crystal, symmetry, case, functional, remark, E_surf [J m⁻²]
Hf8Sn(100) slab, "I4/mmm, #139", slab thickness = 14.2 Å, DFT (r2SCAN), doubtful: it includes the strain energy of another functional's geometry, 2.17
beta-molybdenum monoboride(100) slab, -, slab thickness = 9.4 Å, r2SCAN+SOC, doubtful: it includes the strain energy of another functional's geometry, 3.86